Simulation summary

Q: What does TASK give for oxygen vacancy (V_O) close to the interface between amorphous HfO2 and amorphous SiO2 (in the amorphous SiO2, 1.5 Å away from interface 1) (remark: one site in one model; the same calculation in HSE06 missed its lab check)?
A: The +2/0 trap level above the valence band edge of amorphous HfO2 is 2.91 eV.

Q: What does HSE06 give for O vacancy with added H near the amorphous HfO2/amorphous Al2O3 interface (in the amorphous Al2O3, 5.0 Å away from interface 1) (remark: one site in one model; a metastable level; the glass itself may hold the carrier; this method missed its lab check)?
A: The +1/0 trap level above the valence band edge of amorphous HfO2 is 4.80 eV.

Task: estimate the HSE06 result for a P vacancy near the HfO2/InP(001) (In-terminated) interface (4.9 Å into the InP from interface 2, the lower cation-terminated (001) face of InP against HfO2, at a site bonded to 4 In) (remark: one site in one model; a metastable level; this method missed its lab check).
Answer: 0/-1 trap level above the valence band edge of amorphous HfO2 2.25 eV and depth of the (0/-1) defect level below the conduction band edge of amorphous HfO2 3.31 eV